Computed values

Calculations on aluminum niobate (AlNbO4) (space group #115) (at 4 GPa) with GW (G₀W₀@PBE) yield a calculated bandgap energy of 3.52 eV.